compound & symmetry & theory & result \\
\hline
cubic KIrIn3 & Pm-3m, no. 221 & DFT (r2SCAN) & electric field gradient (EFG) Vzz at potassium nuclei 0.00 ×10²¹ V/m²; electric field gradient (EFG) Vzz at iridium nuclei 0.00 ×10²¹ V/m²; electric field gradient (EFG) Vzz at indium nuclei -39.2 ×10²¹ V/m²; EFG asymmetry parameter η at the In site 0.00; magnitude of CQ(In) 731 MHz; max. NQR freq. (In) 122 MHz \\
zircon-type PaSiO4 & - & DFT (r2SCAN) & electric field gradient (EFG) Vzz at silicon nuclei -1.89 ×10²¹ V/m²; EFG asymmetry parameter η at the Si site 0.00; electric field gradient (EFG) Vzz at oxygen nuclei 4.99 ×10²¹ V/m²; EFG asymmetry parameter η at the O site 0.32; magnitude of CQ(O) 3.09 MHz; max. NQR freq. (O) 0.910 MHz \\
monoclinic C9H10N2OS & P21, no. 4 & r2SCAN+rVV10 & electric field gradient (EFG) Vzz at oxygen nuclei 14.3 ×10²¹ V/m²; EFG asymmetry parameter η at the O site 0.09; magnitude of CQ(O) 8.87 MHz; max. NQR freq. (O) 2.66 MHz; electric field gradient (EFG) Vzz at sulfur nuclei 2.95 ×10²¹ V/m²; EFG asymmetry parameter η at the S site 0.40 \\
hexagonal Ca2RhGa3 & P63/mmc, no. 194 & DFT (r2SCAN) & electric field gradient (EFG) Vzz at calcium nuclei 1.90 ×10²¹ V/m²; EFG asymmetry parameter η at the Ca site 0.00; magnitude of CQ(Ca) 1.88 MHz; max. NQR freq. (Ca) 0.402 MHz; electric field gradient (EFG) Vzz at rhodium nuclei -2.06 ×10²¹ V/m²; EFG asymmetry parameter η at the Rh site 0.00 \\
tetragonal La2NiPd3Sb4 & P-4m2, no. 115 & DFT (r2SCAN) & electric field gradient (EFG) Vzz at lanthanum nuclei 1.90 ×10²¹ V/m²; EFG asymmetry parameter η at the La site 0.28; magnitude of CQ(La) 9.45 MHz; max. NQR freq. (La) 2.01 MHz; electric field gradient (EFG) Vzz at nickel nuclei -0.43 ×10²¹ V/m²; EFG asymmetry parameter η at the Ni site 0.00 \\
triclinic Rb4PoO5 & P-1, no. 2 & DFT (r2SCAN) & electric field gradient (EFG) Vzz at polonium nuclei -19.8 ×10²¹ V/m²; EFG asymmetry parameter η at the Po site 0.81 \\
tetragonal Rb2ThBr2Cl4 & I4/mmm, no. 139 & r2SCAN+rVV10 & electric field gradient (EFG) Vzz at rubidium nuclei 0.60 ×10²¹ V/m²; EFG asymmetry parameter η at the Rb site 0.00; magnitude of CQ(Rb) 1.93 MHz; max. NQR freq. (Rb) 0.966 MHz; electric field gradient (EFG) Vzz at thorium nuclei 13.9 ×10²¹ V/m²; EFG asymmetry parameter η at the Th site 0.00 \\
orthorhombic RuCu5Zn6 & Immm, no. 71 & DFT (r2SCAN) & electric field gradient (EFG) Vzz at ruthenium nuclei -2.72 ×10²¹ V/m²; EFG asymmetry parameter η at the Ru site 0.61; magnitude of CQ(Ru) 30.2 MHz; max. NQR freq. (Ru) 8.53 MHz \\
Sc4CON2 & I4/mmm & DFT (r2SCAN) & electric field gradient (EFG) Vzz at nitrogen nuclei 0.19 ×10²¹ V/m²; EFG asymmetry parameter η at the N site 0.00; magnitude of CQ(N) 0.093 MHz; max. NQR freq. (N) 0.070 MHz \\
tetragonal LaScO2S & P4mm, no. 99 & DFT (r2SCAN) & electric field gradient (EFG) Vzz at sulfur nuclei 1.07 ×10²¹ V/m²; EFG asymmetry parameter η at the S site 0.00; magnitude of CQ(S) 1.80 MHz; max. NQR freq. (S) 0.902 MHz \\
TaFe9Al2 & P4/mmm & DFT (r2SCAN) & electric field gradient (EFG) Vzz at tantalum nuclei -9.57 ×10²¹ V/m²; EFG asymmetry parameter η at the Ta site 0.00; magnitude of CQ(Ta) 734 MHz; max. NQR freq. (Ta) 157 MHz; electric field gradient (EFG) Vzz at aluminum nuclei -0.12 ×10²¹ V/m²; EFG asymmetry parameter η at the Al site 0.00 \\
monoclinic C16H14Cl2Cu2N2O2 & P21/c, no. 14 & r2SCAN+rVV10 & electric field gradient (EFG) Vzz at chlorine nuclei 8.50 ×10²¹ V/m²; EFG asymmetry parameter η at the Cl site 0.79; magnitude of CQ(Cl) 16.8 MHz; max. NQR freq. (Cl) 9.22 MHz \\